First-principles data

| Formula | Case | Method | Remark | Result |
|---|---|---|---|---|
| an adlayer of atomic Al on W(110) | 1.14 nm² cell | rev-vdW-DF2 | - | work function of the adsorbate-covered surface at 0.9 per nm² 4.79 eV; mean Bader partial charge summed over each adsorbate, at 0.9 adsorbates per square nanometer 0.66 e; work function of the adsorbate-covered surface at 8.8 per nm² 4.49 eV; mean Bader partial charge summed over each adsorbate, at 8.8 adsorbates per square nanometer 0.44 e; work function of the adsorbate-covered surface at 10.5 per nm² 4.42 eV; mean Bader partial charge summed over each adsorbate, at 10.5 adsorbates per square nanometer 0.43 e |
| OH-terminated amorphous Al2O3 (7.2 OH nm⁻²) | reaction O-H* + AlMe3 → O-AlMe2* + CH4 (AlMe3 = trimethylaluminium) at a full inhibitor layer of bis(dimethylamino)dimethylsilane (bound by SiMe2(NMe2)2 + H* → SiC4H12N* + C2H7N; 1.8 per nm²), less one molecule per cell,, 1.11 nm² cell, gas at 10 Pa | transition-state theory on r2SCAN+rVV10 | not checked against measurements; one patch of a glass that a learned potential made; the slab has a lower form; with estimated vibrations | Arrhenius parameter E_a for the rate constant from the adsorbed state at 250 °C 0.75 eV; log10 of the prefactor of the reaction from the adsorbed state in s⁻¹ at 250 °C 13.1; log10 of the surface reaction rate constant relative to the adsorbed state, k in s⁻¹, T = 250 °C 5.9; common logarithm of the rate coefficient for the reverse process (per second) at 250 °C -7.3; k_B T² d ln k_des/dT for the gaseous product at 250 °C 0.15 eV; log10 of the pre-exponential factor for product desorption in s⁻¹ at 250 °C 13.1 |
| CH2OH on the Si-terminated (111) surface of C54-phase TiSi2 | - | r2SCAN+rVV10//rev-vdW-DF2 | the same calculation in rev-vdW-DF2 missed its lab check | formation energy taking CH4(g), H2O(g) and H2(g) as reference states 1.22 eV |
| Bi substitutional at the S site of freestanding single-layer 2H-WS2 | - | rev-vdW-DF2 | a lower bound, as the guest's own compounds aren't counted; not checked against measurements | zero-charge defect formation energy, tungsten-rich growth conditions, solid Bi as reference phase 1.66 eV; zero-charge defect formation energy, sulfur-rich growth conditions, solid Bi as reference phase 2.91 eV |
| pair of neutral K and Ni atoms in vacuum | lowest electronic state found, head-on collision, by centre-of-mass energy | scalar-relativistic Hartree-Fock | not checked against measurements | apsis of the collision at 3000 eV 0.335 Å |
| Cu2O(100) with 5.6 bridging OH/nm² (model of native copper oxide) | reaction O-H* + HfCp(NMe2)3 → O-Hf(C5H5)(NMe2)2* + HNMe2 (HfCp(NMe2)3 = (cyclopentadienyl)tris(dimethylamido)hafnium), 1.43 nm² cell | HSE06-D3(BJ)//r2SCAN+rVV10 | not checked against measurements | ΔE_rxn (separated reactants → adsorbed products) -1.86 eV; reaction energy from the separated reactants to the separated products -1.78 eV; product desorption energy 0.09 eV |
| third activated complex formed as H2SO4 breaks the Si–N bond of Si(NH2)3-N(SiH3)2 (a cluster mimicking silicon nitride) in aqueous solution | 3 further explicit waters, etchant at 1 mol/L, its parts already together, associative path; at this point: H transfer | ωB97M-V/SMD//B3LYP-D4 | - | bond order (Wiberg) of the Si–N linkage to the departing fragment 0.71; IAO partial charge of the central Si 1.75 e; IAO-derived partial atomic charge on the N being displaced -1.34 e |
| silicon (Si) | (Fe_{i} + H_{i}) complex, charge +2, Cs symmetry, atom: the defect's H, with 2 Si as neighbours | r²SCAN | further local modes may be missing | largest principal self-force constant with all other atoms frozen 14.9 eV/Å²; middle eigenvalue of the on-site force-constant matrix with all other atoms held fixed 0.78 eV/Å²; smallest eigenvalue of the on-site force-constant matrix with all other atoms held fixed 0.43 eV/Å²; H − D isotopic difference in harmonic zero-point vibrational energy (ZPVE) 50 meV |